an isolated pair of neutral Co and Ge atoms (lowest electronic state found, head-on collision, by centre-of-mass energy) was studied in scalar-relativistic MP2 (remark: not checked against measurements; far from CCSD(T), as second order isn't enough), where its distance of closest approach (at 1 eV) equals 1.540 Å, its distance of closest approach (at 3 eV) equals 1.488 Å, its distance of closest approach (at 10 eV) equals 1.374 Å and its distance of closest approach (at 30 eV) equals 1.205 Å.
Within scalar-relativistic Hartree-Fock, the Lu + Tl system (two neutral atoms in free space) (lowest electronic state found, head-on collision, by centre-of-mass energy) (remark: not checked against measurements) is found to have a distance of closest approach (at 300 eV) of 1.015 Å, a distance of closest approach (at 1000 eV) of 0.773 Å and a distance of closest approach (at 3000 eV) of 0.585 Å.
Within scalar-relativistic MP2, the Mg + W system (two neutral atoms in free space) (lowest electronic state found, head-on collision, by centre-of-mass energy) (remark: not checked against measurements; lacks spin-orbit coupling, which matters here) is found to have a distance of closest approach (at 1 eV) of 2.129 Å, a distance of closest approach (at 3 eV) of 1.940 Å, a distance of closest approach (at 10 eV) of 1.629 Å, a distance of closest approach (at 30 eV) of 1.311 Å and a distance of closest approach (at 100 eV) of 1.018 Å.
Within scalar-relativistic MP2, an isolated pair of neutral F and Zr atoms (lowest electronic state found, head-on collision, by centre-of-mass energy) (remark: not checked against measurements) is found to have a distance of closest approach (at 1 eV) of 1.372 Å, a distance of closest approach (at 3 eV) of 1.334 Å, a distance of closest approach (at 10 eV) of 1.235 Å, a distance of closest approach (at 30 eV) of 1.075 Å, a distance of closest approach (at 100 eV) of 0.855 Å and a distance of closest approach (at 300 eV) of 0.660 Å.
Within scalar-relativistic PBE0, the N + Si system (two neutral atoms in free space) (lowest electronic state found, head-on collision, by centre-of-mass energy) (remark: not checked against measurements) is found to have a distance of closest approach (at 1000 eV) of 0.305 Å.
an isolated pair of neutral Kr and Au atoms (lowest electronic state found, head-on collision, by centre-of-mass energy) was studied in scalar-relativistic Hartree-Fock (remark: not checked against measurements), where its distance of closest approach (at 1 eV) equals 2.480 Å, its distance of closest approach (at 3 eV) equals 2.103 Å, its distance of closest approach (at 10 eV) equals 1.770 Å, its distance of closest approach (at 30 eV) equals 1.493 Å, its distance of closest approach (at 100 eV) equals 1.200 Å and its distance of closest approach (at 300 eV) equals 0.955 Å.
Within scalar-relativistic LDA, an isolated pair of neutral Hf and Bi atoms (lowest electronic state found, head-on collision, by centre-of-mass energy) (remark: not checked against measurements; lacks spin-orbit coupling, which matters here) is found to have a distance of closest approach (at 1 eV) of 2.021 Å, a distance of closest approach (at 3 eV) of 1.952 Å, a distance of closest approach (at 10 eV) of 1.798 Å, a distance of closest approach (at 30 eV) of 1.574 Å and a distance of closest approach (at 100 eV) of 1.288 Å.
an isolated neutral N–N atom pair (lowest electronic state found, head-on collision, by centre-of-mass energy) was studied in scalar-relativistic Hartree-Fock (remark: not checked against measurements), where its distance of closest approach (at 1000 eV) equals 0.219 Å and its distance of closest approach (at 3000 eV) equals 0.1191 Å.
Within scalar-relativistic PBE0, an isolated pair of neutral I and Ta atoms (lowest electronic state found, head-on collision, by centre-of-mass energy) (remark: not checked against measurements; lacks spin-orbit coupling, which matters here) is found to have a distance of closest approach (at 1 eV) of 2.043 Å, a distance of closest approach (at 3 eV) of 1.962 Å, a distance of closest approach (at 10 eV) of 1.790 Å, a distance of closest approach (at 30 eV) of 1.565 Å, a distance of closest approach (at 100 eV) of 1.270 Å and a distance of closest approach (at 300 eV) of 1.002 Å.
the V + La system (two neutral atoms in free space) (lowest electronic state found, head-on collision, by centre-of-mass energy) was studied in scalar-relativistic ωB97M-V (remark: not checked against measurements), where its distance of closest approach (at 1000 eV) equals 0.612 Å and its distance of closest approach (at 3000 eV) equals 0.4382 Å.
an isolated neutral Y–Y atom pair (lowest electronic state found, head-on collision, by centre-of-mass energy) was studied in scalar-relativistic PBE0 (remark: not checked against measurements), where its distance of closest approach (at 1 eV) equals 2.086 Å, its distance of closest approach (at 3 eV) equals 1.946 Å, its distance of closest approach (at 10 eV) equals 1.726 Å, its distance of closest approach (at 30 eV) equals 1.469 Å, its distance of closest approach (at 100 eV) equals 1.175 Å and its distance of closest approach (at 300 eV) equals 0.909 Å.
Within scalar-relativistic Hartree-Fock, an isolated pair of neutral Si and Xe atoms (lowest electronic state found, head-on collision, by centre-of-mass energy) (remark: not checked against measurements) is found to have a distance of closest approach (at 1000 eV) of 0.567 Å and a distance of closest approach (at 3000 eV) of 0.3788 Å.
the Sr + Mo system (two neutral atoms in free space) (lowest electronic state found, head-on collision, by centre-of-mass energy) was studied in scalar-relativistic ωB97M-V (remark: not checked against measurements), where its distance of closest approach (at 1000 eV) equals 0.651 Å and its distance of closest approach (at 3000 eV) equals 0.4656 Å.
an isolated pair of neutral H and Ne atoms (lowest electronic state found, head-on collision, by centre-of-mass energy) was studied in scalar-relativistic CCSD(T) (remark: not checked against measurements), where its distance of closest approach (at 1000 eV) equals 0.0887 Å.
the O + Mn system (two neutral atoms in free space) (lowest electronic state found, head-on collision, by centre-of-mass energy) was studied in scalar-relativistic MP2 (remark: not checked against measurements), where its distance of closest approach (at 1000 eV) equals 0.3721 Å and its distance of closest approach (at 3000 eV) equals 0.2309 Å.
the Cr + Co system (two neutral atoms in free space) (lowest electronic state found, head-on collision, by centre-of-mass energy) was studied in scalar-relativistic CCSD(T) (remark: not checked against measurements), where its distance of closest approach (at 10 eV) equals 1.299 Å, its distance of closest approach (at 30 eV) equals 1.113 Å, its distance of closest approach (at 100 eV) equals 0.898 Å, its distance of closest approach (at 300 eV) equals 0.699 Å, its distance of closest approach (at 1000 eV) equals 0.512 Å and its distance of closest approach (at 3000 eV) equals 0.3547 Å.
an isolated pair of neutral Cl and Mn atoms (lowest electronic state found, head-on collision, by centre-of-mass energy) was studied in scalar-relativistic CCSD(T) (remark: not checked against measurements), where its distance of closest approach (at 30 eV) equals 1.182 Å, its distance of closest approach (at 100 eV) equals 0.905 Å, its distance of closest approach (at 300 eV) equals 0.696 Å, its distance of closest approach (at 1000 eV) equals 0.4731 Å and its distance of closest approach (at 3000 eV) equals 0.315 Å.
Within scalar-relativistic Hartree-Fock, the Ti + Lu system (two neutral atoms in free space) (lowest electronic state found, head-on collision, by centre-of-mass energy) (remark: not checked against measurements) is found to have a distance of closest approach (at 3 eV) of 2.045 Å, a distance of closest approach (at 10 eV) of 1.674 Å, a distance of closest approach (at 30 eV) of 1.369 Å, a distance of closest approach (at 100 eV) of 1.072 Å, a distance of closest approach (at 300 eV) of 0.837 Å and a distance of closest approach (at 1000 eV) of 0.612 Å.
the Re + Hg system (two neutral atoms in free space) (lowest electronic state found, head-on collision, by centre-of-mass energy) was studied in scalar-relativistic ωB97M-V (remark: not checked against measurements; lacks spin-orbit coupling, which matters here), where its distance of closest approach (at 1 eV) equals 2.420 Å, its distance of closest approach (at 3 eV) equals 2.168 Å, its distance of closest approach (at 10 eV) equals 1.870 Å, its distance of closest approach (at 30 eV) equals 1.582 Å and its distance of closest approach (at 100 eV) equals 1.273 Å.
the Br + Tc system (two neutral atoms in free space) (lowest electronic state found, head-on collision, by centre-of-mass energy) was studied in scalar-relativistic MP2 (remark: not checked against measurements), where its distance of closest approach (at 1 eV) equals 1.822 Å, its distance of closest approach (at 3 eV) equals 1.748 Å, its distance of closest approach (at 10 eV) equals 1.599 Å, its distance of closest approach (at 30 eV) equals 1.386 Å, its distance of closest approach (at 100 eV) equals 1.128 Å and its distance of closest approach (at 300 eV) equals 0.887 Å.
Within scalar-relativistic Hartree-Fock, the Li + C system (two neutral atoms in free space) (lowest electronic state found, head-on collision, by centre-of-mass energy) (remark: not checked against measurements) is found to have a distance of closest approach (at 1 eV) of 1.322 Å, a distance of closest approach (at 3 eV) of 1.218 Å, a distance of closest approach (at 10 eV) of 0.964 Å, a distance of closest approach (at 30 eV) of 0.654 Å, a distance of closest approach (at 100 eV) of 0.4224 Å and a distance of closest approach (at 300 eV) of 0.2675 Å.
the Be + Ge system (two neutral atoms in free space) (lowest electronic state found, head-on collision, by centre-of-mass energy) was studied in scalar-relativistic CCSD(T) (remark: not checked against measurements), where its distance of closest approach (at 1 eV) equals 1.656 Å, its distance of closest approach (at 3 eV) equals 1.523 Å, its distance of closest approach (at 10 eV) equals 1.275 Å, its distance of closest approach (at 30 eV) equals 0.979 Å, its distance of closest approach (at 100 eV) equals 0.699 Å and its distance of closest approach (at 300 eV) equals 0.4991 Å.
Within scalar-relativistic MP2, the Be + Na system (two neutral atoms in free space) (lowest electronic state found, head-on collision, by centre-of-mass energy) (remark: not checked against measurements) is found to have a distance of closest approach (at 1 eV) of 2.063 Å, a distance of closest approach (at 3 eV) of 1.674 Å, a distance of closest approach (at 10 eV) of 1.157 Å, a distance of closest approach (at 30 eV) of 0.831 Å, a distance of closest approach (at 100 eV) of 0.584 Å and a distance of closest approach (at 300 eV) of 0.3891 Å.
the F + Zn system (two neutral atoms in free space) (lowest electronic state found, head-on collision, by centre-of-mass energy) was studied in scalar-relativistic ωB97M-V (remark: not checked against measurements), where its distance of closest approach (at 1 eV) equals 1.372 Å, its distance of closest approach (at 3 eV) equals 1.313 Å, its distance of closest approach (at 10 eV) equals 1.192 Å, its distance of closest approach (at 30 eV) equals 1.029 Å, its distance of closest approach (at 100 eV) equals 0.808 Å and its distance of closest approach (at 300 eV) equals 0.592 Å.
the Zr + Te system (two neutral atoms in free space) (lowest electronic state found, head-on collision, by centre-of-mass energy) was studied in scalar-relativistic CCSD(T) (remark: not checked against measurements), where its distance of closest approach (at 1 eV) equals 1.990 Å, its distance of closest approach (at 3 eV) equals 1.924 Å, its distance of closest approach (at 10 eV) equals 1.774 Å, its distance of closest approach (at 30 eV) equals 1.552 Å, its distance of closest approach (at 100 eV) equals 1.242 Å and its distance of closest approach (at 300 eV) equals 0.959 Å.
the O + Cr system (two neutral atoms in free space) (lowest electronic state found, head-on collision, by centre-of-mass energy) was studied in scalar-relativistic LDA (remark: not checked against measurements), where its distance of closest approach (at 1000 eV) equals 0.3676 Å and its distance of closest approach (at 3000 eV) equals 0.2281 Å.
Within scalar-relativistic ωB97M-V, the Na + Ge system (two neutral atoms in free space) (lowest electronic state found, head-on collision, by centre-of-mass energy) (remark: not checked against measurements) is found to have a distance of closest approach (at 1000 eV) of 0.4435 Å and a distance of closest approach (at 3000 eV) of 0.2922 Å.
Within scalar-relativistic r2SCAN, the Se + La system (two neutral atoms in free space) (lowest electronic state found, head-on collision, by centre-of-mass energy) (remark: not checked against measurements; r2SCAN's free La atom has a configuration that isn't the lowest in CCSD(T)) is found to have a distance of closest approach (at 1 eV) of 1.907 Å, a distance of closest approach (at 3 eV) of 1.851 Å, a distance of closest approach (at 10 eV) of 1.712 Å, a distance of closest approach (at 30 eV) of 1.502 Å and a distance of closest approach (at 100 eV) of 1.207 Å.
Within scalar-relativistic ωB97M-V, the Cr + Zn system (two neutral atoms in free space) (lowest electronic state found, head-on collision, by centre-of-mass energy) (remark: not checked against measurements) is found to have a distance of closest approach (at 1000 eV) of 0.525 Å and a distance of closest approach (at 3000 eV) of 0.3699 Å.
Within scalar-relativistic LDA, the Ba + Pt system (two neutral atoms in free space) (lowest electronic state found, head-on collision, by centre-of-mass energy) (remark: not checked against measurements) is found to have a distance of closest approach (at 300 eV) of 1.021 Å, a distance of closest approach (at 1000 eV) of 0.773 Å and a distance of closest approach (at 3000 eV) of 0.570 Å.
the S + Ca system (two neutral atoms in free space) (lowest electronic state found, head-on collision, by centre-of-mass energy) was studied in scalar-relativistic LDA (remark: not checked against measurements), where its distance of closest approach (at 1 eV) equals 1.683 Å, its distance of closest approach (at 3 eV) equals 1.619 Å, its distance of closest approach (at 10 eV) equals 1.458 Å, its distance of closest approach (at 30 eV) equals 1.208 Å, its distance of closest approach (at 100 eV) equals 0.946 Å and its distance of closest approach (at 300 eV) equals 0.696 Å.
Within scalar-relativistic CCSD(T), the Ti + Ru system (two neutral atoms in free space) (lowest electronic state found, head-on collision, by centre-of-mass energy) (remark: not checked against measurements) is found to have a distance of closest approach (at 30 eV) of 1.200 Å, a distance of closest approach (at 100 eV) of 0.995 Å, a distance of closest approach (at 300 eV) of 0.797 Å, a distance of closest approach (at 1000 eV) of 0.588 Å and a distance of closest approach (at 3000 eV) of 0.4046 Å.